{"compound": "LiAlSiGeO6", "space_group": "P2", "method": "PBEsol", "volume per atom [Å3/atom]": 14.0}
{"compound": "Mo4TaN4", "space_group": "I4/m", "method": "HSE06", "remark": "doubtful: it includes the strain energy of another functional's geometry", "formation energy [eV/atom]": -0.41}
{"compound": "monoclinic Cd7S5Se2", "space_group": "C2/m", "method": "MACE-MPA-0 (machine-learned potential)", "formation energy [eV/atom]": -0.50}
{"compound": "trigonal MoCr3Al2C2", "space_group": "P3m1", "system": "(10-10) plane strained biaxially by -0.5%", "method": "PET-OMat-S (machine-learned potential)", "volume per atom [Å3/atom]": 11.6}